HSE06 predicts that monoclinic ordered CuIn0.5Al0.5O2 (C2/m) (+1.6% axial strain in the [010] direction) has a calculated smallest direct gap of 2.743 eV.
revPBE gives tetragonal ordered Hf0.25Zr0.75S2 (P-4m2) a calculated smallest direct gap of 0.839 eV.